Calculated properties

Q: What does r²SCAN give for an O atom (bonded to 2 In and 1 Ga; 2.64 Å from the defect) at interstitial H (charge -1; as H on metal; nearest metals In at 1.9 Å, In at 2.0 Å, Ga at 2.7 Å, Ga at 2.8 Å and Zn at 3.0 Å) in amorphous InGaZnO4 (cooled at 3 K/ps) (remark: such values missed their lab check; a learned potential made the glass; usually not the lowest form at this charge)?
A: The ¹⁷O quadrupolar coupling constant C_Q is 4.93 MHz and the asymmetry η_Q of the quadrupole coupling tensor is 0.24.